First-principles data

tetragonal TiNb₇ (I4/mmm), Hf_Nb center (site 1 of 3), 1 in 28; r²SCAN; density of states within about 0.4 eV of the Fermi level 1.464 states/eV per atom
monoclinic InGa₃Al₂P₆ (C2); HSE; calculated smallest direct gap 2.292 eV
InGa₃Se₃S, V_Se× center (next to 3 Ga) in a sheet, 48-atom cell, from the pure elements; PET-OMAD-S (machine-learned potential); defect formation energy 2.75 eV
rhombohedral In₂Al₂P₃Sb (R3m), Te_Sb center, 1 in 4; GGA-PBEsol; density of states within about 0.4 eV of the Fermi level 0.192 states/eV per atom
CaRh3Sn2 (P6mm), neutral Sn-on-Rh antisite, 36-atom cell, from the pure elements; PET-MAD-S 1.6 (machine-learned potential); defect formation energy 1.26 eV
orthorhombic Mg₂RhIn₃ (Pmma), Mg_Rh× center, 24-atom cell; r²SCAN; density of states within about 0.4 eV of the Fermi level 0.284 states/eV per atom
hexagonal Zr₅Sb₃Se (P6₃/mcm); vdW-DF-cx; density of states within about 0.4 eV of the Fermi level 0.605 states/eV per atom
monoclinic SrTlO₂Br (P2₁/m), (001) face, 16.4 Å film; GGA-PBEsol; calculated smallest direct gap 1.795 eV
tetragonal LiCuAl₂Se₄ (I4̄), V_Li× center, 64-atom cell; HSE; calculated widest gap near the Fermi level 2.734 eV; largest spin moment on one atom 0.066 μB
TaAt4 (C2/m), I substituting for At (site 3 of 3), 1 in 24; r2SCAN+D3(BJ); lattice constant a 13.72 Å; lattice constant b 7.893 Å; lattice constant c 9.648 Å; mean distance from the doped site to its nearest neighbour 2.717 Å; change in volume per atom -0.149 %
tetragonal Ag₂HgGeTe₄ (I4̄); r²SCAN; lattice constant a 6.416 Å; lattice constant c 12.55 Å; density 6.425 g/cm³; mean distance to the nearest neighbour 2.694 Å; mean distance from Te to its 4 nearest neighbours 2.760 Å
tetragonal CaNiPN (P4/nmm); PET-OMat-S (machine-learned potential); volume 13.7 Å³ per atom
orthorhombic Ni₂SnSb (Pmmn); r²SCAN; lattice constant a 3.970 Å; lattice constant b 5.059 Å; lattice constant c 6.771 Å
monoclinic Co₃GaAl₂In (C2/m); r²SCAN; mean distance from Al to its 6 nearest neighbours 2.500 Å; mean distance from In to its 6 nearest neighbours 2.528 Å
tetragonal Zr₂TiSi₂ (P4/mbm), (100) face, 10.2 Å film; GAM (remark: doubtful: it includes the strain energy of another functional's geometry); surface energy 2.78 J/m²
monoclinic CuAlSTe (Cc), As_Te center, 1 in 10; PBEsol+D3(BJ) (remark: doubtful: the moment doesn't fit the electron count, so bands are partly filled on this k-mesh); net spin moment of the cell 0.528 μB; largest spin moment on one atom 0.064 μB